Computed values

| formula | system | functional | remark | result |
|---|---|---|---|---|
| Al(N(CH₃)₂)2I* → Al(N(CH₃)₂)2* + I* step on Al-terminated ZrAl₃(110) in the D0₂₃ (tI16) structure | - | RPBE//rev-vdW-DF2 | - | forward barrier E_a,fwd, referenced to the adsorbed reactant 0.28 eV; energy of the activated complex relative to the reactant in the gas phase -1.23 eV |
| SiH₃Cl(a) → SiH₃(a) + Cl(a) on Si-terminated NbSi₂(10-12) predosed to a coverage of 5.2 I atoms/nm² | supercell area of 1.53 nm² | r²SCAN+rVV10//rev-vdW-DF2 | the same calculation in rev-vdW-DF2 missed its lab check on clean surfaces' barriers; the saddle has no imaginary mode on a rigid slab; the surface itself rearranges; the layer rearranges into a higher form than its reference, and a lower one may exist | forward barrier E_a,fwd, referenced to the adsorbed reactant 0.32 eV; energy of the activated complex relative to the reactant in the gas phase -0.15 eV |
| the reaction RuCp2* → Ru(cyclo[CCHCHCHCH])(Cp)* + H* on Ru(0001) precovered with 7.5 CO per nm² | 1.59 nm² cell | rev-vdW-DF2 | this method missed its lab check on clean surfaces' barriers | forward barrier E_a,fwd, referenced to the adsorbed reactant 0.42 eV; ΔΔE_TS (covered − clean, each vs. gas phase) -0.28 eV |
| NiSi(010) surface step SiFN(CH₃)₂(ad) → SiN(CH₃)₂(ad) + F(ad) (Ni/Si-terminated, cell edges b < a < c) | - | RPBE//rev-vdW-DF2 | - | forward barrier E_a,fwd, referenced to the adsorbed reactant 0.66 eV |
| reaction Hf(MeCp)(NH2)* → Hf(NH2)* + (MeCp)* on Hf/N-terminated HfN(100) | - | RPBE//rev-vdW-DF2 | - | forward barrier E_a,fwd, referenced to the adsorbed reactant 2.17 eV |
| splitting of chemisorbed C₂H₄ into adsorbed CH₂CH and a hydrogen adatom on Al-terminated NiAl(100) | - | r²SCAN+rVV10//rev-vdW-DF2 | the same calculation in rev-vdW-DF2 missed its lab check | forward barrier E_a,fwd, referenced to the adsorbed reactant 1.34 eV; energy of the activated complex relative to the reactant in the gas phase -0.59 eV |
| CHC(O)CCHCO* fragmentation step giving CHCC(CH)O* + CO* on an Ir(100) slab | - | RPBE//rev-vdW-DF2 | - | forward barrier E_a,fwd, referenced to the adsorbed reactant 0.23 eV |
| the reaction MoH2Cp2* → MoHCp2* + H* on Mo(110) | - | r²SCAN+rVV10//rev-vdW-DF2 | the same calculation in rev-vdW-DF2 missed its lab check; an adsorbate's ring lies on the surface, and has nearly left its metal; it probably has a faster way to split | forward barrier E_a,fwd, referenced to the adsorbed reactant 0.15 eV |